At the HISS level, Mo3WO12 (space group Pm) (remark: doubtful: the cell and its end members may not have kept one structure) shows a formation energy referenced to the Pbcm phases of WO₃ and MoO₃ of 2.911 meV atom⁻¹.
According to PET-OMAD-S (machine-learned potential), monoclinic ordered Mo₀.₂₅W₀.₇₅O₃ (space group No. 6) (remark: doubtful: the cell and its end members may not have kept one structure) has a formation energy referenced to the Pbcm phases of WO₃ and MoO₃ of 2.066 meV atom⁻¹.